| Formula | System | Method | Remark | Result |
|---|---|---|---|---|
| a-InGaZnO (In:Ga:Zn = 10:1:1) | O atom (bonded to 4 In; to 3 In without the defect; 3.15 Å from the defect) at interstitial H (charge -1; as a hydroxyl; nearest metals Ga at 2.4 Å, In at 2.6 Å, In at 2.7 Å, In at 2.7 Å and In at 3.2 Å) | HSE06 on r2SCAN geometries | such values missed their lab check; a learned potential made the glass; metals trap two of the electrons, and in HSE06 such forms are almost never as stable as charge +1; includes a lasting rearrangement of the glass | ¹⁷O QCC (C_Q) 1.90 MHz |
| amorphous In-Ga-Zn oxide (In:Ga:Zn = 3:2:1) | O atom (bonded to 2 Ga and 1 Zn at 1.83 to 1.94 Å), defect-free, quenched sample 5 | DFT (r2SCAN) | such values missed their lab check; a learned potential made the glass | ¹⁷O QCC (C_Q) 5.74 MHz; quadrupole asymmetry parameter η 0.19 |
| a-InGaO (In:Ga = 1:2) | O atom (bonded to 1 In and 2 Ga; 3.88 Å from the defect) (the lower in coupling of 2 such) at an O vacancy holding two H (charge +2; as one H on metal and a hydroxyl; the missing O was bonded to 2 Ga; nearest metals Ga at 1.8 Å, Ga at 2.0 Å, Ga at 2.7 Å, In at 3.3 Å and In at 3.5 Å) | LAK on r2SCAN geometries | such values missed their lab check; a learned potential made the glass | ¹⁷O QCC (C_Q) 4.65 MHz |
| amorphous In-Ga-Zn oxide (In:Ga:Zn = 2:3:1) | O atom (bonded to 2 In and 1 Zn; 2.57 Å from the defect) at interstitial H (charge -1; as H on metal; nearest metals Ga at 1.7 Å, Zn at 1.8 Å, Ga at 2.7 Å, Ga at 3.1 Å and In at 3.2 Å) | HSE06 on r2SCAN geometries | such values missed their lab check; a learned potential made the glass; usually not the lowest form at this charge; the sign means little, as η is near 1 | ¹⁷O QCC (C_Q) 2.89 MHz |